Calculated properties

PET-OMat-S (machine-learned potential) predicts that tetragonal SrCu2SiS4 in P-42c, No. 112 has an E_form of -0.76 eV/atom. r²SCAN gives monoclinic Ti2Ta2Cr2C3 in C2/m, No. 12 an E_form of -0.44 eV/atom. HSE06 gives GdY3Ga4O12 in Pm an electron effective mass m* of 0.44 m0. PET-OMat-S (machine-learned potential) gives monoclinic Ir2Ge3 in C2/c, No. 15 an E_form of -0.29 eV/atom.